Calculated properties

Task: estimate the r2SCAN+D4 result for W3Se2S12 (P1).
Answer: formation enthalpy -0.44 eV/atom

Q: What does r2SCAN give for InRuO3 (R3c)?
A: The volume is 11.6 Å³ per atom.